Computed values

OFR2 predicts that ZrRu2Si2 (I4/mmm) (remark: doubtful: it includes the strain energy of another functional's geometry) has a formation energy of -0.76 eV per atom.
DFT-HSE06 predicts that BiClS2Sr (C2/m) has a lowest Γ-point phonon frequency excluding acoustic modes (imaginary reported as negative) of 20.04 cm-1.
HSEsol predicts that Cu3Nb2 (Immm) (with the lattice vectors of Nb2Pd3) has an average DOS within approximately ±0.2 eV of the Fermi level of 0.616 states/eV per atom.
DFT-HSE06 predicts that Ca4LiPd4Zn (C2/m) has an average DOS within approximately ±0.2 eV of the Fermi level of 0.355 states/eV per atom.
r²SCAN+D3(BJ)-ATM gives GaInN4Y2 (Amm2) a mean atomic volume of 15.6 Å³/atom.
DFT-PBEsol gives KLiPdCl6 (P312) a calculated electronic band gap of 1.55 eV.
DFT-HSE06 predicts that Ti6O (P-31m) (remark: without LO-TO splitting) has a highest Γ-point phonon frequency of 511 cm-1.
DFT-PBEsol gives CdSSeSn (R-3m) a K0 of 67 GPa.
DFT-PBEsol predicts that AgSSeY (P3m1) (remark: without LO-TO splitting) has a highest Γ-point phonon frequency of 324 cm-1.
DFT-r2SCAN predicts that Pb2FeWO6 (Fm-3m) has a mean atomic volume of 12.7 Å³/atom.
r²SCAN+SOC gives GeSiSn (Imm2) a mean atomic volume of 25.5 Å³/atom.
PET-OMat-S (machine-learned potential) predicts that Al2FeY (Cmcm) (remark: without LO-TO splitting) has a highest Γ-point phonon frequency of 327 cm-1.
DFT-r2SCAN predicts that Al2Pd (Fm-3m) has an average DOS within approximately ±0.2 eV of the Fermi level of 0.365 states/eV per atom and a mean carrier speed at the Fermi energy of 11.14 10⁵ m/s.
DFT-HSE06 gives GeIrZr (P-6m2) a formation energy of -0.97 eV per atom.
SOGGA gives Cd9Li (P4/mmm) a calculated electronic band gap of 0.00 eV.
DFT-PBEsol predicts that Hf2NbV5S12 (P1) (+3.6% biaxial strain in the (001) plane) has a lowest Γ-point phonon frequency excluding acoustic modes (imaginary reported as negative) of 59.15 cm-1.